Simulation summary

Within PET-OMAD-S (machine-learned potential), RuNb2 (P-3m1) is found to have a C44 of 87.15 GPa, a Poisson's ratio (Hill) of 0.339, a longitudinal acoustic velocity (polycrystalline average) of 5.621 km s⁻¹, a transverse sound velocity vt of the polycrystalline aggregate of 2.772 km s⁻¹ and a Debye temperature (elastic) of 367.6 K.

Sn3Si7 (I-4m2) was studied in MACE-MPA-0 (machine-learned potential), where its C44 equals 24.15 GPa, its Poisson's ratio (Hill) equals 0.352, its hardness (Vickers, empirical estimate) equals 3.613 GPa, its longitudinal acoustic velocity (polycrystalline average) equals 5.254 km s⁻¹, its transverse sound velocity vt of the polycrystalline aggregate equals 2.511 km s⁻¹ and its Debye temperature (elastic) equals 290.7 K.

In4AlN4Sb (R3m) was studied in PET-OMat-S (machine-learned potential), where its C44 equals 28.55 GPa, its Poisson's ratio (Hill) equals 0.335, its longitudinal acoustic velocity (polycrystalline average) equals 4.622 km s⁻¹, its transverse sound velocity vt of the polycrystalline aggregate equals 2.301 km s⁻¹ and its Debye temperature (elastic) equals 292.0 K.

Within PET-OMat-S (machine-learned potential), B3N2P (I-4m2) is found to have a C44 of 234.7 GPa, a Poisson's ratio (Hill) of 0.181, a hardness (Vickers, empirical estimate) of 31.19 GPa, a longitudinal acoustic velocity (polycrystalline average) of 12.69 km s⁻¹, a transverse sound velocity vt of the polycrystalline aggregate of 7.920 km s⁻¹ and a Debye temperature (elastic) of 1317 K.